Simulation summary

* Ti2AlC [P6_3/mmc], platinum in an interstitial position: r2SCAN (remark: not checked against measurements) solution energy (against bulk Pt) -0.93 eV
* OsAl [Pm-3m], V_Al–Br complex, Br coordinated by 8 Os and 6 Al, vacancy formation energy included, Br from HBr releasing H2, removed Al referenced to elemental Al: PBEsol on rescaled r2SCAN geometries (remark: not checked against measurements) solution energy (without zero-point energy) 5.16 eV, solution energy (with zero-point energy from r2SCAN) 5.15 eV
* Ru2Al3 [I4/mmm], lithium on the ruthenium site, element-rich limits at μi = μi(pure element) or where a vacancy formation energy reaches zero, other compounds neglected: r2SCAN (remark: not checked against measurements) solution energy (Ru-rich, Li from bulk Li) 1.59 eV, solution energy (Al-rich, Li from bulk Li) -0.33 eV
* extra Y atom in PSG with P:Si = 1:8, charge state q = +2, electron chemical potential at midgap, average over the cells' most stable sites: r2SCAN+rVV10 on r2SCAN geometries (remark: not checked against measurements; the glass is a bond-switching model; charge or spin leaves the guest in some cells; an electronic state is unsure) solution energy (against bulk Y) -1.37 eV, solution energy (against a free Y atom) -5.71 eV